compound & space group & case & method & remark & result \\
\hline
Cu3Al & Pmmn & free-standing 0.64 nm diameter [001] nanowire, with the a axis shorter than b, 12 atoms per repeat, as Al3Cu9 & RPBE on rescaled r²SCAN geometries & this method missed its lab check on elements' work functions; partly reconstructed from the ideal cut & work function 3.93 eV \\
initially bare TiN(100), after adsorbing 5.6 I per nm² & - & 0.71 nm² cell & r²SCAN+rVV10 & - & work function 5.53 eV; change in work function from the unmodified surface 2.72 eV \\
Os$_{2}$Al$_{3}$ & I4/mmm, No. 139 & free-standing 0.36 nm thick (101) film, 6 atomic layers, symmetric Al termination, as-cut d$_{12}$ = 0.59 Å to the subsurface Al layer & PBEsol on rescaled r²SCAN geometries & this method missed its lab check on elements' work functions & work function 3.67 eV \\
Ir(100) surface carrying 13.6 adsorbed nitrogen atoms per nm², with no termination before adsorption & - & cell area 1.18 nm² & RPBE//r²SCAN+rVV10 & a rebuilt layer, which a real surface needn't reach; r2SCAN+rVV10 missed its lab check on level shifts & work function 5.29 eV; change in work function from the unmodified surface -0.11 eV \\
Cu(111) surface carrying 18.2 adsorbed bromine atoms per nm², with no termination before adsorption & - & cell area 0.66 nm² & RPBE//r²SCAN+rVV10 & a lower structure may exist; a rebuilt layer, which a real surface needn't reach; r2SCAN+rVV10 missed its lab check on level shifts & work function 5.47 eV; change in work function from the unmodified surface 0.80 eV \\
η2-CuAl(001) (Al/Cu-terminated, axes b < c < a) with an Al(CH$_{3}$) adlayer & - & A = 1.23 nm² & rev-vdW-DF2 & - & work function (0.8 per nm²) 4.34 eV; mean Bader charge per adsorbate (0.8 per nm²) 0.48 e; work function (5.7 per nm²) 4.46 eV; mean Bader charge per adsorbate (5.7 per nm²) 0.33 e; work function (8.1 per nm²) 4.64 eV; mean Bader charge per adsorbate (8.1 per nm²) 0.32 e \\
W$_{2}$N & I4$_{1}$/amd, No. 141 & free-standing 0.75 nm thick (101) film, slab of 12 atomic layers with two tungsten-terminated surfaces, each cleaved 0.94 Å above the subsurface N/W layer & RPBE on rescaled r²SCAN geometries & this method missed its lab check on elements' work functions & work function 4.18 eV \\
Rh(100) slab with an Al(CH$_{3}$) adsorbate layer & - & A = 1.16 nm² & rev-vdW-DF2 & the surface itself rearranges; a forced packing, past saturation & work function (13.8 per nm²) 4.28 eV; mean Bader charge per adsorbate (13.8 per nm²) 1.23 e \\
an adlayer of CH3CH(CH2)CH3 on Al/Cu-terminated θ-CuAl2(101) & - & 1.41 nm² cell & rev-vdW-DF2 & the surface itself rearranges; at best metastable in rev-vdW-DF2; may be far too high, as forms that rebuild the surface were set aside & work function (6.4 per nm²) 3.77 eV; mean Bader charge per adsorbate (6.4 per nm²) -0.69 e \\
OsAl & Pm-3m & free-standing 0.45 nm diameter [110] nanowire, 5 atoms per repeat, as Al3Os2 & RPBE on rescaled r²SCAN geometries & this method missed its lab check on elements' work functions; partly reconstructed from the ideal cut & work function 4.11 eV \\
AuAl$_{2}$ & Fm$\bar{3}$m, No. 225 & free-standing 0.83 nm diameter [100] nanowire, Al$_{12}$Au$_{6}$ per period, 18 atoms in total & RPBE on rescaled r²SCAN geometries & this method missed its lab check on elements' work functions & work function 4.07 eV \\
Nb(110) surface carrying 13.0 adsorbed bromine atoms per nm², with no termination before adsorption & - & cell area 0.92 nm² & rev-vdW-DF2//r²SCAN+rVV10 & a rebuilt layer, which a real surface needn't reach; r2SCAN+rVV10 missed its lab check on level shifts & work function 4.77 eV; change in work function from the unmodified surface 0.05 eV \\
initially unpassivated ZrN(100) with chlorine adsorbed to an areal density of 1.2 atoms/nm² & - & cell area 0.84 nm² & r²SCAN+rVV10 & - & work function 3.46 eV; change in work function from the unmodified surface 1.18 eV \\